Calculated properties

| Compound | Case | Functional | Remark | Quadrupole coupling C_Q of ⁷¹Ga [MHz] |
|---|---|---|---|---|
| a-InGaZnO4 | Ga atom (bonded to 4 O; 3.58 Å from the defect) at interstitial H (charge +1; as a hydroxyl; nearest metals Zn at 2.5 Å, Zn at 2.5 Å, In at 2.6 Å, Zn at 2.7 Å and Ga at 3.1 Å) | LAK on r2SCAN geometries | such values missed their lab check; a learned potential made the glass; includes a lasting rearrangement of the glass | 16.6 |